Calculated properties

r2SCAN+rVV10 with HSE06 band edges predicts that MgTe(10-10)/Na3OCl(100) has a barrier height for holes going from MgTe to Na3OCl of 1.27 eV and a barrier height for electrons going from Na3OCl to MgTe of 0.72 eV.
r2SCAN+rVV10 with HSE06 band edges gives CaSe(100)/CdBr2(0001) [4H polytype] a barrier height for holes going from CaSe to CdBr2 of 3.00 eV and a barrier height for electrons going from CdBr2 to CaSe of 1.96 eV.